DFT results

- Cl at the Σ13 (431)[-111] symmetric tilt grain boundary in bcc Mo, one solute atom per 1.01 nm²: r²SCAN (remark: only its sign was checked against measurements) Rice-Wang change in the work of separation per solute atom (negative if embrittling) (solute left where the cleavage finds it) -4.46 eV, change in the work of separation per area (solute left where the cleavage finds it) -0.71 J/m²